SrAlSnH (P3m1) by DFT (PBEsol) => mean electron effective mass 0.22 m_e
ordered W₀.₅Mo₀.₅C (Amm2, orthorhombic) by SCAN => density of states within about 0.2 eV of the Fermi level 0.175 states/eV per atom
Ca₄Po₃Te (Pm-3m, cubic), +3.6% (001) biaxial strain by r2SCAN meta-GGA => density 5.216 g/cm³, mean distance to the nearest neighbour 3.212 Å, shortest distance from Ca to its first shell of neighbours 3.212 Å, longest distance from Ca to its first shell of neighbours 3.367 Å, strain normal to the (001) plane -1.158 %
LaSc₂Al₃N₆ (P3m1, trigonal), constrained to the YSc₂Al₃N₆ lattice by r2SCAN meta-GGA => density of states within about 0.4 eV of the Fermi level 0.133 states/eV per atom
ZrVW₂ (P4/mmm, tetragonal) by HSE06 hybrid DFT => elastic constant C44 -28.41 GPa
CdCrSn (P4/nmm, tetragonal) by optB86b-vdW => density of states within about 0.4 eV of the Fermi level 0.660 states/eV per atom, largest spin moment on one atom 3.243 μB
MgPbCdZnTe₄ (P2/m, monoclinic), constrained to the MgPbCdSnTe₄ lattice by TASK => calculated band gap 0.74 eV
CaTi₂O₄ (Cmcm, orthorhombic) by DFT-LDA => density of states within about 0.4 eV of the Fermi level 0.433 states/eV per atom